Relaxed structures from a DFT study of the aqueous equilibrium [Mg(C6H5O2)(H2O)4]⁺ ⇌ [Mg(C6H4O2)(H2O)4] + H⁺; ligand, in any protonation state: catecholate

They can include metastable forms and fragments. Learned potentials proposed many of the starting structures.

A dissolved species (6 C, 15 H, 1 Mg and 7 O atoms, charge +1, singlet), relaxed in B3LYP-D4 in a continuum of water:
29
pbc="F F F"
Mg -1.402 0.475 -0.588
O 1.813 1.769 0.836
C 1.976 0.423 1.072
C 3.243 -0.143 1.146
C 3.373 -1.524 1.368
C 2.23 -2.312 1.519
C 0.952 -1.735 1.445
C 0.793 -0.355 1.214
O -0.379 0.258 1.105
H 4.122 0.495 1.028
H 4.368 -1.973 1.425
H 2.324 -3.387 1.697
H 0.056 -2.349 1.573
O -2.124 2.336 0.073
O -3.204 -0.359 0.146
O 0.228 1.316 -1.656
O -2.461 0.783 -2.383
O -0.891 -1.463 -1.257
H -0.174 -1.896 -0.763
H -1.583 2.809 0.725
H 0.958 1.672 -1.117
H -3.273 0.272 -2.528
H -3.195 -1.308 0.35
H -2.398 3.004 -0.574
H -1.995 0.778 -3.234
H -3.613 0.065 0.917
H 0.059 1.98 -2.341
H -0.668 -1.583 -2.193
H 0.865 1.951 0.995

A dissolved species (6 C, 13 H, 1 Mg and 6 O atoms, charge +1, singlet), relaxed in B3LYP-D4 in a continuum of water:
26
pbc="F F F"
Mg -1.389 -0.174 0.601
O -0.128 1.214 -0.41
C 1.124 0.686 -0.686
C 2.14 1.401 -1.304
C 3.374 0.774 -1.541
C 3.555 -0.556 -1.148
C 2.522 -1.268 -0.524
C 1.271 -0.667 -0.274
O 0.252 -1.277 0.309
H 1.965 2.439 -1.599
H 4.181 1.327 -2.027
H 4.514 -1.051 -1.328
H 2.667 -2.307 -0.218
O -2.373 -1.629 1.72
O -0.759 0.706 2.422
O -3.005 1.131 0.699
O -2.246 -0.787 -1.23
H -2.09 -2.552 1.616
H -3.185 -1.022 -1.287
H 0.123 1.111 2.426
H -3.423 1.47 -0.108
H -2.968 1.881 1.314
H -1.774 -1.489 -1.706
H -0.214 2.144 -0.67
H -3.343 -1.655 1.735
H -0.791 0.151 3.218

A dissolved species (6 C, 11 H, 1 Mg and 5 O atoms, charge +1, singlet), relaxed in B3LYP-D4 in a continuum of water:
23
pbc="F F F"
Mg -1.193 -1.166 -0.237
O -0.852 0.656 -0.867
C 0.271 1.227 -0.446
C 0.682 2.528 -0.794
C 1.885 3.056 -0.308
C 2.709 2.304 0.536
C 2.324 1.004 0.901
C 1.131 0.494 0.412
O 0.654 -0.777 0.706
H 0.04 3.117 -1.455
H 2.18 4.069 -0.595
H 3.646 2.719 0.913
H 2.946 0.39 1.559
O -2.917 -1.389 -1.317
O -0.431 -2.865 -1.027
O -2.066 -1.57 1.545
H 1.247 -1.286 1.279
H -3.546 -2.114 -1.174
H -3.45 -0.612 -1.551
H 0.373 -3.298 -0.699
H -0.954 -3.548 -1.475
H -1.652 -1.363 2.398
H -3.025 -1.58 1.696

A dissolved species with 12 outer waters (6 C, 37 H, 1 Mg and 18 O atoms, charge +1, singlet), relaxed in B3LYP-D4 in a continuum of water:
62
pbc="F F F"
Mg -0.433 -0.384 0.002
O 0.605 1.228 -0.878
C 1.954 1.008 -0.957
C 2.89 2.005 -1.219
C 4.256 1.677 -1.259
C 4.658 0.357 -1.041
C 3.71 -0.643 -0.775
C 2.342 -0.337 -0.719
O 1.388 -1.231 -0.442
H 2.551 3.03 -1.391
H 4.994 2.456 -1.464
H 5.719 0.096 -1.074
H 4.024 -1.674 -0.596
O -1.323 -2.045 0.937
O 0.234 0.24 1.894
O -2.097 0.88 0.24
O -1.22 -1.021 -1.855
H -1.124 -2.935 0.551
H -2.171 -1.309 -1.874
H 1.063 0.765 1.955
H -2.373 1.347 -0.59
H -1.916 1.611 0.88
H -0.686 -1.797 -2.159
H 0.32 2.195 -0.862
H -2.301 -1.95 0.99
H 0.332 -0.494 2.538
O -2.592 2.337 -2.016
H -3.466 2.627 -2.315
H -2.171 1.867 -2.782
O -3.842 -1.695 -1.845
H -4.031 -1.568 -0.886
H -3.995 -2.637 -2.012
O 2.513 1.809 2.105
H 2.84 1.98 1.203
H 3.268 1.436 2.586
O 1.884 -3.298 1.189
H 1.481 -3.012 2.032
H 1.78 -2.504 0.593
O -0.306 -4.382 -0.012
H -0.578 -5.255 0.307
H 0.534 -4.158 0.47
O 0.612 -2.999 -2.308
H 0.255 -3.693 -1.719
H 1.066 -2.388 -1.668
O -1.497 3.103 1.745
H -0.749 3.205 2.39
H -2.206 3.682 2.063
O -0.452 3.615 -0.778
H -0.792 3.568 0.147
H -1.236 3.358 -1.312
O -3.894 -1.098 0.835
H -3.417 -0.239 0.744
H -4.585 -0.969 1.501
O 0.657 3.457 3.355
H 1.371 2.911 2.954
H 0.555 3.114 4.256
O 0.201 -2.18 3.234
H -0.528 -2.28 2.581
H -0.176 -2.397 4.1
O -1.163 0.905 -3.806
H -1.127 0.149 -3.169
H -1.61 0.555 -4.591

A dissolved species with 12 outer waters (6 C, 39 H, 1 Mg and 19 O atoms, charge +1, singlet), relaxed in B3LYP-D4 in a continuum of water:
65
pbc="F F F"
Mg -0.005 0.172 0.349
O 3.174 1.588 1.655
C 3.321 0.283 2.075
C 4.607 -0.236 2.221
C 4.798 -1.573 2.596
C 3.685 -2.386 2.83
C 2.393 -1.868 2.68
C 2.175 -0.532 2.286
O 0.949 -0.038 2.111
H 5.461 0.422 2.038
H 5.81 -1.968 2.708
H 3.818 -3.428 3.131
H 1.517 -2.498 2.858
O -0.583 2.134 0.872
O -1.886 -0.474 1.033
O 1.727 0.884 -0.648
O -0.938 0.347 -1.517
O 0.532 -1.816 -0.146
H 1.269 -2.18 0.367
H 0.021 2.603 1.491
H 2.346 1.314 -0.023
H -1.85 0.015 -1.699
H -2.241 -1.292 0.61
H -0.744 2.732 0.115
H -0.424 0.144 -2.328
H -2.07 -0.531 2.007
H 1.666 1.463 -1.441
H 0.732 -2.018 -1.093
H 2.397 2.022 2.086
O -3.814 1.33 0.098
H -3.1 0.775 0.491
H -3.385 2.178 -0.093
O -0.078 1.004 4.236
H 0.346 0.539 3.438
H 0.39 0.671 5.016
O -2.345 -0.457 3.699
H -3.149 0.043 3.904
H -1.597 0.115 4.004
O 0.29 0.032 -4.015
H 0.688 0.914 -3.844
H -0.632 0.174 -4.339
O 0.853 -2.327 -2.794
H 1.658 -2.735 -3.147
H 0.72 -1.485 -3.296
O -2.918 -2.553 -0.457
H -2.329 -3.076 -1.063
H -3.564 -3.181 -0.101
O -1.039 3.092 -1.73
H -1.827 3.493 -2.127
H -1.183 2.117 -1.757
O 1.324 2.387 -2.948
H 0.525 2.873 -2.64
H 1.942 3.056 -3.279
O -2.399 0.125 -4.598
H -2.838 -0.037 -3.732
H -2.796 0.942 -4.933
O -3.525 -0.398 -2.065
H -3.464 -1.233 -1.545
H -3.812 0.278 -1.409
O -1.337 -3.895 -2.205
H -0.571 -3.347 -2.499
H -1.831 -4.096 -3.015
O 1.132 3.018 2.814
H 1.299 3.899 3.181
H 0.71 2.484 3.527
